crystal  case  method  result
gaseous AsH(OH)  name: hydrido(hydroxo)arsenic  ωB97X-D3(BJ)  vibrational zero-point energy 0.563 eV
gaseous BN⁺  quartet, cation of: boron mononitride  ωB97X-D3(BJ)  vibrational zero-point energy 0.071 eV; ω_harm 1137 cm^-1
gaseous B(CH2tBu)Cl2⁺  doublet, cation of: dichloro(neopentyl)borane  ωB97X-D3(BJ)  vibrational zero-point energy 4.215 eV
gaseous LaH(OMe)2  name: hydridodimethoxolanthanum  ωB97X-D3(BJ)  vibrational zero-point energy 2.339 eV